Calculated properties

r2SCAN gives Sc2OSe2 [No. 12] an E_f of -2.6 eV atom⁻¹.

r2SCAN gives ZrSi2O6 [No. 15] an E_f of -3.2 eV atom⁻¹.

r2SCAN gives Th2Co2Tl [No. 65] an E_f of -0.2 eV atom⁻¹.

r2SCAN predicts that Ti2TaC2 [No. 15] has an E_f of -0.8 eV atom⁻¹.

r2SCAN gives Ca2Pd3O8 [No. 166] an E_f of -1.4 eV atom⁻¹.

r2SCAN gives Mn6NiGaN2 [No. 225] an E_f of -0.4 eV atom⁻¹.

r2SCAN gives TbCr2Si2C [No. 123] an E_f of -0.5 eV atom⁻¹.

r²SCAN+U predicts that NiGeTeO6 [P42nm] has an E_f of -1.5 eV atom⁻¹.

r2SCAN gives potassium cyanate [No. 46] an E_f of -1.1 eV atom⁻¹.

r2SCAN predicts that ScNiP [Pnma] has an E_f of -1.3 eV atom⁻¹.

r2SCAN gives Ba3Lu4O9 [No. 155] an E_f of -3.5 eV atom⁻¹.

r2SCAN predicts that Ti4AlC3 [No. 194] has an E_f of -0.9 eV atom⁻¹.